Q: What does r²SCAN give for L12 ScGa3 (space group Pm-3m)?
A: The Sc 3d partial density of states at the Fermi level per eV per Sc atom is 0.55, the Ga 4s partial density of states at the Fermi level per eV per Ga atom is 0.13 and the Ga 4p partial density of states at the Fermi level per eV per Ga atom is 0.24.